{"compound": "Mg6IrPt2", "space_group": "P-3m1", "method": "DFT-r2SCAN", "E_form [eV/atom]": -0.53}
{"compound": "Ti5Pt4Ga", "space_group": "P4/mmm", "method": "DFT-r2SCAN", "E_form [eV/atom]": -0.90}
{"compound": "Ge1 In1 La1 Se4", "space_group": "#4", "method": "r2SCAN+rVV10", "E_form [eV/atom]": -1.06}
{"compound": "Mn1 O8 Ta1 Zr2", "space_group": "#12", "method": "r2SCAN+U", "E_form [eV/atom]": -3.22}
{"compound": "Nb1 Ni1 Sn1", "space_group": "#194", "method": "DFT-r2SCAN", "E_form [eV/atom]": -0.17}
{"compound": "Ag3 Br2 Cl4", "space_group": "#12", "method": "r2SCAN+rVV10", "E_form [eV/atom]": -0.42}
{"compound": "Co1 Hf1 Zn3", "space_group": "#11", "method": "DFT-r2SCAN", "E_form [eV/atom]": -0.17}
{"compound": "Au3 Cu12 Ga1", "space_group": "#123", "method": "DFT-r2SCAN", "E_form [eV/atom]": -0.05}